SnY2MgN4 (No. 121) | r2SCAN meta-GGA | formation energy: -1.01 eV atom⁻¹
AlSc3GeO8 (No. 8) | r2SCAN meta-GGA | formation energy: -3.14 eV atom⁻¹
Ta5NbCN2 (P3m1) | SCAN | formation energy: -0.79 eV atom⁻¹
Sr3PBr3 (Pm-3m) | SCAN+rVV10 | formation energy: -2.18 eV atom⁻¹